Computed values

Calculations on the gas-phase reaction Ti(CH3CH(CH3)O)4 → Ti(CH3CH(CH2)O)(CH3CH(CH3)O)2 + CH3CH(CH3)OH with ωB97M(2)//PBE0-D3(BJ) (remark: not checked against measurements) yield a ΔH_r(T = 298 K) of 218.4 kJ mol⁻¹.
With ωB97M-V//ωB97X-D3(BJ), we obtain for the gas-phase ligand exchange Ti(N(CH3)2)4 + SiH2Cl2 → Ti(N(CH3)2)3Cl + SiH2ClN(CH3)2 (remark: not checked against measurements) a ΔH_r(T = 298 K) of -87.4 kJ mol⁻¹, a Gibbs free energy change for the reaction at 100 °C and 1 bar of -88.4 kJ mol⁻¹, a Gibbs free energy change for the reaction at 200 °C and 1 bar of -88.9 kJ mol⁻¹, a Gibbs free energy change for the reaction at 300 °C and 1 bar of -89.5 kJ mol⁻¹ and a Gibbs free energy change for the reaction at 400 °C and 1 bar of -90.0 kJ mol⁻¹.
Calculations on the formation of Ga(CH2)(CH3)2 and H2O from Ga(CH3)3 and OH via gas-phase abstraction with r2SCAN-D4//ωB97X-D3(BJ) yield a ΔH_r(T = 298 K) of -80.6 kJ mol⁻¹.
With RPBE//PBE0-D3(BJ), we obtain for the gas-phase reaction WOF2 → WOF + F a ΔH_r(T = 298 K) of 574.7 kJ mol⁻¹.
Calculations on the gas-phase reaction Rh2Cl2(CO)4 → Rh2Cl2(CO)3 + CO with r2SCAN-D4//PBE0-D3(BJ) (remark: not checked against measurements) yield a ΔH_r(T = 298 K) of 235.0 kJ mol⁻¹.
With r2SCAN+rVV10//PBE0-D3(BJ), we obtain for the gas-phase reaction Zn(C2H5)Br → Zn(C2H5) + Br (remark: not checked against measurements) a ΔH_r(T = 298 K) of 397.2 kJ mol⁻¹.
Calculations on the gas-phase reaction SnH3(SiH3) → SnH2 + SiH4 with CCSD(T)//PBE0-D3(BJ) (remark: not checked against measurements) yield a 298 K reaction enthalpy of 93.3 kJ mol⁻¹.
With CCSD(T)//ωB97X-D3(BJ), we obtain for the gas-phase oxidative addition Ru(CH2CHCHCH2)(CO)2 + H2 → RuH2(CH2CHCHCH2)(CO)2 (remark: the same calculation in ωB97M-V missed its lab check on transition metals' reaction enthalpies; a species has a lower, rearranged form) a ΔH_r(T = 298 K) of -33.4 kJ mol⁻¹.
With PW6B95-D3(BJ)//ωB97X-D3(BJ), we obtain for the gas-phase reaction MoOF4 + B(OH)(OSiH3)2 → Mo(OB(OSiH3)2)(OH)F4 (second reactant: a molecular model of boron's hydroxyl; surface modeled: silica) (remark: not checked against measurements) a ΔH_r(T = 298 K) of 31.6 kJ mol⁻¹.
With ωB97M-V//PBE0-D3(BJ), we obtain for the gas-phase reaction Sc(tBu)3 → ScH(tBu)2 + Me2C=CH2 (remark: not checked against measurements) a 298 K reaction enthalpy of 87.5 kJ mol⁻¹, a Gibbs free energy of reaction at 298 K and 1 bar of 29 kJ mol⁻¹, a Gibbs free energy of reaction at 500 K and 1 bar of -12 kJ mol⁻¹ and a Gibbs free energy of reaction at 700 K and 1 bar of -53 kJ mol⁻¹.
Calculations on the gas-phase reaction SiH3(SMe) → SiH2 + MeSH with r2SCAN-D4//PBE0-D3(BJ) (remark: not checked against measurements) yield a 298 K reaction enthalpy of 298.8 kJ mol⁻¹.
With ωB97M(2)//PBE0-D3(BJ), we obtain for the gas-phase reaction MgI2 + H2O → MgI(OH) + HI (remark: not checked against measurements) a 298 K reaction enthalpy of 81.6 kJ mol⁻¹.